Computed values

Crystal & Space group & Functional & Result & lab value \\
\hline
rhombohedral Tl3SbS3 & R3m, #160 & DD-r2SCANH with spin-orbit coupling & calculated VBM–CBM gap 2.09 eV & band gap 1.8 eV \\
monoclinic Ca2CrNbO6 & P21/c, #14 & a study of an altermagnet's splitting in HSE06 (with r2SCAN+U's k-mesh correction) & mean AM spin splitting at the HSE06 level 0.013 eV & - \\